## Sr$_{2}$RuNbO$_{6}$ [P4/mbm, tetragonal]
MACE-MPA-0 (machine-learned potential) results
shear modulus (VRH average): 56.39 GPa
VRH-averaged elastic modulus E: 149.5 GPa
highest Gamma-point phonon wavenumber of the calculated cell: 730.3 cm^-1
total energy with respect to the I4/m-ordered phase: 17.21 meV/atom